Calculated properties

## Si(001)-(2×1) slab with the remaining surface sites passivated by hydrogen, band of the bend of GeH bonded to Ge and two Si (2 modes per cell) at the reacting site after the step AsH3(g) → AsH2* + H* (at the two atoms of one dimer (bare Ge and bare Ge)), 2.4 nm² cell
rev-vdW-DF2 results
remark: not checked against measurements; the product may have lower forms
surface-normal component of the infrared intensity per cell: 0.3 km/mol

## α-cristobalite SiO₂(101) slab bearing 4.9 single silanols (≡Si-OH) per square nanometer of surface, band of the rock of NH2 bonded to N (mixed with the bend of NH bonded to Mo and N; one mode per cell) at the reacting site after the step O-MoCl4* + N2H4 → O-MoCl3(NHNH2)* + HCl (earlier: MoCl5 binds at O-H and loses Cl as HCl), 1.6 nm² cell
r2SCAN+rVV10 results
remark: not checked against measurements; the product may have lower forms
surface-normal component of the infrared intensity per cell: 0.8 km/mol

## hydroxylated monoclinic HfO2(-111), with 2.3 terminal OH and 2.3 bridging OH per nm², band of the antisymmetric Mo-O stretch of O bonded to Hf and Mo (the higher in wavenumber of 2 such; 2 modes per cell) at the reacting site after the step O-H* + O-MoO2Cl* → (O)2MoO2* + HCl (earlier: MoO2Cl2 binds at O-H and loses Cl as HCl), 1.3 nm² cell
rev-vdW-DF2 results
remark: not checked against measurements; other bonds also changed, which the equation doesn't show; the product may have lower forms
surface-normal component of the infrared intensity per cell: 4.4 km/mol

## bare Mo(110), band of the bend of CH bonded to two C and two Mo (mixed with the C-C stretch of CH bonded to two C and two Mo; the 3rd highest in wavenumber of 7 such; 2 modes per cell) at the reacting site after the step RuCp2 → Ru(C5H5)* + C5H5*, 1.1 nm² cell
r2SCAN+rVV10 results
remark: not checked against measurements; the product may have lower forms
surface-normal component of the infrared intensity per cell: 0.1 km/mol

## hydroxylated m-ZrO₂(001) with 7.5 bridging OH/nm², band of the bend of OH bonded to two Zr (the 4th highest in wavenumber of 4 such; one mode per cell) at the reacting site after the step O-H* + MoO2Cl2 → O-MoO2Cl* + HCl, 1.1 nm² cell
rev-vdW-DF2 results
remark: not checked against measurements; the product may have lower forms; less sure, as it couples to atoms that were held
surface-normal component of the infrared intensity per cell: 0.8 km/mol

## bare α-Al2O3(0001), band of the antisymmetric deformation of CH3 bonded to Si (the lower in wavenumber of 2 such; 5 modes per cell) at the reacting site after the step SiMe3Cl → SiMe3* + Cl*, 1.4 nm² cell
r2SCAN+rVV10 results
remark: not checked against measurements; other bonds also changed, which the equation doesn't show; the product may have lower forms
surface-normal component of the infrared intensity per cell: 9.2 km/mol

## Ru(0001), with a quarter layer of O in hcp hollows (2×2), band of the Hf-N stretch of N bonded to two C and Hf (mixed with the rock of CH3 bonded to N; the higher in wavenumber of 2 such; one mode per cell) at the reacting site after the step Hf(NMe2)4 → Hf(NMe2)3* + NMe2*, 1.0 nm² cell
r2SCAN+rVV10 results
remark: not checked against measurements; the product may have lower forms
surface-normal component of the infrared intensity per cell: 0.0 km/mol

## bare Rh(111), band of the umbrella of CH3 bonded to Al and Rh (one mode per cell) at the reacting site after the step AlMe3 → AlMe2* + Me*, 1.0 nm² cell
PBEsol results
remark: not checked against measurements; the product may have lower forms
surface-normal component of the infrared intensity per cell: 0.6 km/mol

## (0001)-oriented β-Si₃N₄ with 6.0 NH₂ and 6.0 NH surface species per nm², band of the rock of NH2 bonded to Si (2 modes per cell) at the reacting site after the step N-H* + Si(nPr)(OMe)3 → N-Si(nPr)(OMe)2* + MeOH, 1.5 nm² cell
PBEsol results
remark: not checked against measurements; the product may have lower forms
surface-normal component of the infrared intensity per cell: 18 km/mol

## clean Si0.5Ge0.5(001)-2×1, band of the wag of SiH2 bonded to two Si (mixed with the twist of SiH2 bonded to two Si; rock of SiH3 bonded to Si; one mode per cell) at the reacting site after the step Si2H6(g) → Si2H5* + H* (at the two atoms of one dimer (bare Si and bare Si)), 2.5 nm² cell
rev-vdW-DF2 results
remark: not checked against measurements; the product may have lower forms
surface-normal component of the infrared intensity per cell: 10 km/mol

## Ir(111), with a quarter layer of O in fcc hollows (2×2), band of the C-C stretch of CH2 bonded to C and Ir (one mode per cell) at the reacting site after the step Ru(EtCp)2 → C14H17Ru* + H* (Ru(EtCp)2 dissociates at a C-H bond of an ethyl's CH3), 1.0 nm² cell
r2SCAN+rVV10 results
remark: not checked against measurements; the product may have lower forms
surface-normal component of the infrared intensity per cell: 0.3 km/mol

## amorphous InGaZnO₄ surface carrying 6.9 × 10¹⁴ OH/cm², band of the torsion of OH bonded to Ga (one mode per cell) at the reacting site before the step O-H* + MoO2Cl2 → O-MoO2Cl* + HCl, 1.2 nm² cell
PBEsol results
remark: not checked against measurements; one small patch, and a learned potential made the glass; rough, from few k-points
sum of the two in-plane components of the infrared intensity per cell: 130 km/mol

## clean Si₀.₂₅Ge₀.₇₅(001) with the 2×1 reconstruction, band of the bend of SiH bonded to two Cl and Si (the higher in wavenumber of 2 such; one mode per cell) at the reacting site after the step SiH2Cl2(g) → SiHCl2* + H* (at the two atoms of one dimer (bare Si and bare Si)), 2.5 nm² cell
r2SCAN+rVV10 results
remark: not checked against measurements; the product may have lower forms
surface-normal component of the infrared intensity per cell: 0.1 km/mol

## AlN(101̄0) fully covered with Al–OH and N–H groups (one adsorbate per top-layer Al or N), band of the Al-O stretch of OH bonded to Al (mixed with the motion of the slab's own bonds; one mode per cell) at the reacting site after the step O-H* + Hf(NMe2)4 → O-Hf(NMe2)3* + HNMe2, 0.9 nm² cell
rev-vdW-DF2 results
remark: not checked against measurements; the product may have lower forms
surface-normal component of the infrared intensity per cell: 6.0 km/mol

## clean W(110), band of the skeletal bend at CH bonded to two C and Ru (mixed with the bend of CH bonded to two C and Ru; skeletal bend at Ru bonded to five C and four W; the higher in wavenumber of 2 such; 2 modes per cell) at the reacting site after the step RuCp2 → Ru(C5H5)* + C5H5*, 1.1 nm² cell
rev-vdW-DF2 results
remark: not checked against measurements; the product may have lower forms
surface-normal component of the infrared intensity per cell: 0.3 km/mol